DFT results

HfSiC2 in R3m was studied in DFT (r2SCAN) (remark: doubtful: the cell is unstable against strain in DFT), where its compression modulus equals 172 GPa.
PbSi4C5 in R3m was studied in PET-OMat-S (machine-learned potential), where its compression modulus equals 169 GPa.